Computed values

With r2SCAN, we obtain for Pd5AgTe (space group No. 123) a states at Fermi level with spin-orbit coupling of 0.39 per eV per atom.
With r2SCAN, we obtain for ThPd (space group Pnma) a states at Fermi level with spin-orbit coupling of 0.82 per eV per atom.